Computed values

compound; symmetry; case; theory; me* [m₀]
Pb2ZrSnO6; Pmm2; -; MS1; 0.35
CaSc2Te4; I422; -; DFT-PBEsol; 0.95
Mg3WN4; C2/m; +1% biaxial strain in the (001) plane, other dimensions held; mBJ; 1.60
MgCd4Zn2Te7; Imm2; +1% uniaxial strain along [100]; DFT-PBEsol; 0.08
Al5B2P7; R3m; at 6 GPa; DFT-r2SCAN; 0.38
AuCs2H5; I4mm; -1% biaxial strain in the (001) plane; TASK; 0.93
C5FeO5; C2/c; at 4 GPa; optB86b-vdW; 3.84
Cd2Mn2SSe3; P1; +1.2% uniaxial strain along [001]; DFT-HSE06; 0.19